First-principles data

NaLiNb₂O₆ (R3)
functional: vdW-DF-C09
hole eff. mass (directional harmonic avg.): 2.901 m_e

calcium metavanadate (C2/m), -0.5% uniaxial deformation along [001]
functional: SevenNet-l3i5 (machine-learned potential)
cell volume per atom: 15.5 Å^3/atom

MgLa6In (P4/mmm)
functional: DFT-r2SCAN
density of states within about 0.2 eV of the Fermi energy: 1.284 states/eV per atom

L10 TiGa
functional: DFT-r2SCAN
wavenumber of the lowest-lying optical phonon at the Brillouin zone centre (negative if imaginary): 199.8 cm-1